Crystal & System & Theory & Remark & Calculated bandgap of the undoped material [eV] \\
\hline
3C-SiC (F-43m) with Mg on 1.56% of the Si sites (7.6×10²⁰ cm⁻³) & periodic array of neutral dopants, at the undoped r2SCAN lattice, no spin-orbit coupling & TASK on r2SCAN geometries & not checked against measurements & 1.990 \\
Zn$_2$SnO$_4$ (P$_{4122}$) doped with 1.5×10^21 cm^-3 F on O sites (3.12% substitution) & periodic neutral doping, mixed 3 Zn / 1 Sn neighbour shell, cell fixed at the r2SCAN lattice of the undoped host, site symmetry 1, no SOC & LAK on r2SCAN geometries & not checked against measurements & 2.263 \\
InGaZnO$_4$ (R3m) with [Tl_Zn] = 7.7×10²⁰ cm⁻³ (6.25% of all Zn sites) & non-SOC calculation, crystal with distinct Ga and Zn layers, ordered array of charge-neutral dopants, undoped lattice constants from r2SCAN & LAK on r2SCAN geometries & not checked against measurements & 1.978 \\
2H-MoTe2 (P63/mmc) with O on 6.25% of the Te sites (1.6×10²¹ cm⁻³) & bulk layered crystal, periodic array of neutral dopants, at the undoped r2SCAN+rVV10 lattice, no spin-orbit coupling & r2SCAN on r2SCAN+rVV10 geometries & not checked against measurements & 0.878 \\
Ga-substituted Si$_3$Ge (P-4m2, 0.694% of Si atoms replaced, dopant density 2.5×10²⁰ cm⁻³) & ordered alloy, periodic neutral dopants, 2Si+2Ge neighbor site, undoped r2SCAN lattice parameters, site sym. mm2, w/o SOC & r²SCAN & not checked against measurements & 0.553 \\
GaAs (F-43m) at a substitutional Hf doping level of 6.9×10²⁰ cm⁻³ (Ga-site dopant fraction x = 3.12%) & neutral dopants on a regular lattice, r2SCAN cell of the dopant-free crystal, SOC off & r²SCAN & not checked against measurements & 0.926 \\
Se-doped In$_2$O$_3$ (Ia-3, 6.25% of In sites substituted, 1.9×10²¹ cm⁻³) & neutral dopants periodically arranged on sites of symmetry 1 with 6-fold oxygen coordination, undoped lattice constants from r2SCAN, SOC omitted & HSE06 on r2SCAN geometries & not checked against measurements & 2.587 \\